1. substitutional ruthenium on an hafnium site in a-Hf41Si11N48, averaged over sites: PBEsol on r2SCAN geometries (remark: not checked against measurements; a learned potential made the glass; the electronic state varies in some hops; some hops don't start from their lowest state; sites were chosen for an easy hop of the host's atom) Em into a neighbouring V_Hf 1.06 eV